Simulation summary

crystal; space group; case; theory; remark; first plasmon energy Ep (best-conducting or mean polarisation) [eV]
hexagonal Ir1 Mn3 Nb2; P6_3/mmc; -; r²SCAN, for the best-conducting or the mean polarisation; above a zero of ε1 at 2.80 eV that is too damped to count; 18.21
tetragonal Te4 Zr5; I4/m; -; r²SCAN, for the best-conducting or the mean polarisation; above a zero of ε1 at 1.25 eV that is too damped to count; 17.90
ZrMo3N4; Pm-3m; -; r²SCAN, for the best-conducting or the mean polarisation; above a zero of ε1 at 2.87 eV that is too damped to count; 12.62
rhombohedral C1 N4 Ti5; R-3m; -; r²SCAN, for the best-conducting or the mean polarisation; above a zero of ε1 at 2.24 eV that is too damped to count; 12.61
Zr6MnTe2; P-62m; wavelength: 633, thickness: 10; r²SCAN, for the best-conducting or the mean polarisation; above a zero of ε1 at 0.94 eV that is too damped to count; 17.65
Fe8Ir; I4/mmm; -; r²SCAN, for the best-conducting or the mean polarisation; above a zero of ε1 at 2.53 eV that is too damped to count; 15.87
tetragonal La10 O3 Sn4; I4/mmm; wavelength: 555, thickness: 200; PBEsol, for the best-conducting or the mean polarisation; above a zero of ε1 at 1.30 eV that is too damped to count; 12.44
hexagonal N1 Y1 Zr1; P-6m2; -; r²SCAN, for the best-conducting or the mean polarisation; above a zero of ε1 at 0.29 eV that is too damped to count; 13.40
monoclinic Pt1 Sr2 Zn3; Cm; -; r²SCAN, for the best-conducting or the mean polarisation; above a zero of ε1 at 6.91 eV that is too damped to count; 10.65
tetragonal In1 La2 Sb4; P-4m2; wavelength: 555, thickness: 200; PBEsol, for the best-conducting or the mean polarisation; above a zero of ε1 at 1.32 eV that is too damped to count; 13.51
kotulskite (PdTe); P63/mmc; wavelength: 633, thickness: 10; PBEsol, for the best-conducting or the mean polarisation; above a zero of ε1 at 3.08 eV that is too damped to count; 10.53
monoclinic Cu2 Mn1 Te3; P2_1/m; -; r²SCAN, for the best-conducting or the mean polarisation; above a zero of ε1 at 2.02 eV that is too damped to count; 16.13